Computed values

According to RPBE//rev-vdW-DF2, the dissociation of CHCCH* into CHCC* and H* on N-terminated ε-TaN(10$\bar{1}$1) (remark: not checked against measurements) has a Δ$_{r}$E for separately adsorbed species of -0.21 eV.
According to rev-vdW-DF2, cyclo[CH(O)CHCHCHCHCH] adsorbed on Ru(10-11) (remark: this method missed its lab check) has a reaction energy to form it from the gases H$_{2}$O, CH$_{4}$ and H$_{2}$ of 4.13 eV.